DFT results

We ran r²SCAN+U shifted to the HSE06 gap on Ca3Fe2(SeO3)6 (space group R-3c, no. 167) and found that its direct absorption onset at α = 1 μm⁻¹ is 3.40 eV, its calculated onset energy in excess of the band gap E_g is 0.00 eV, its direct absorption onset at α = 10 μm⁻¹ is 4.28 eV, its linear absorption coefficient (direct transitions, 589 nm) is 0.00 per μm and its ideal solar cell efficiency η (thickness L = 0.5 μm, direct absorption) is 1.6 %.

When Sr2CrO4 (space group P2_1/m, no. 11) is calculated with r²SCAN+U shifted to the HSE06 gap, the direct absorption onset at α = 1 μm⁻¹ is 3.51 eV, the calculated onset energy in excess of the band gap E_g is 0.02 eV, the direct absorption onset at α = 10 μm⁻¹ is 3.56 eV, the linear absorption coefficient (direct transitions, 589 nm) is 0.00 per μm and the ideal solar cell efficiency η (thickness L = 0.5 μm, direct absorption) is 1.2 %.

When C10H6ClNO (space group P2_1/c, no. 14) is calculated with r²SCAN+rVV10 shifted to the HSE06 gap, the direct absorption onset at α = 1 μm⁻¹ is 3.33 eV, the calculated onset energy in excess of the band gap E_g is 0.03 eV, the direct absorption onset at α = 10 μm⁻¹ is 3.35 eV, the linear absorption coefficient (direct transitions, 589 nm) is 0.00 per μm and the ideal solar cell efficiency η (thickness L = 0.5 μm, direct absorption) is 2.1 %.

We ran r²SCAN shifted to the HSE06 gap on NaAlSi2O6 jadeite and found that its direct absorption onset at α = 1 μm⁻¹ is 7.65 eV, its calculated onset energy in excess of the band gap E_g is 0.22 eV, its direct absorption onset at α = 10 μm⁻¹ is 8.68 eV, its linear absorption coefficient (direct transitions, 589 nm) is 0.00 per μm and its ideal solar cell efficiency η (thickness L = 0.5 μm, direct absorption) is 0.0 %.